Simulation summary

Ti2WMoS8 (Pmm2), neutral S vacancy (next to 2 Ti and 1 W), 24-atom cell, from the pure elements; r2SCAN+SOC (remark: doubtful: it includes the strain energy of another functional's geometry); formation enthalpy 1.84 eV
nickel diselenide, neutral Se-site vacancy in a sheet, 36-atom host supercell, Se-rich regime; r2SCAN; formation enthalpy 0.91 eV
PtCoF6 (P-31c, #163), neutral Pt-site vacancy, 48 atoms per supercell, pure elements as reference; HSE06 (remark: doubtful: it includes the strain energy of another functional's geometry); formation enthalpy 6.13 eV
AlSrSi2 (P-3m1, #164), neutral Al-site vacancy, 32 atoms per supercell, pure elements as reference; r2SCAN+SOC; formation enthalpy 2.58 eV